First-principles data

* Cs$_{3}$YU$_{2}$Se$_{6}$ (C2/m, monoclinic): r2SCAN+rVV10 shifted to the HSE06 gap calculated blueshift of the absorption onset from the bandgap 0.00 eV, E$_{onset}$ (direct absorption, α = 10/μm) 1.32 eV, direct absorption coefficient at 589 nm 13 per μm, theoretical maximum power conversion efficiency of a 0.5 μm thick solar cell from direct absorption 32.6 %
* MgTcBr$_{6}$ (P$\bar{3}$1m, trigonal): r2SCAN+rVV10 shortest Tc–Br bond length 2.52 angstrom, shortest Mg–Br bond length 2.65 angstrom